Calculated properties

Task: estimate the HSE06 result for orthorhombic manganese uranium nitride MnU2N3 (Immm, #71).
Answer: calculated energy gap 0.00 eV

Q: What does r2SCAN, with faces that a learned potential relaxed and DFT didn't give for schiavinatoite (NbBO4)?
A: The E_f (5 nm NP, from slabs relaxed by MLIP, not DFT) is -2.709 eV atom⁻¹.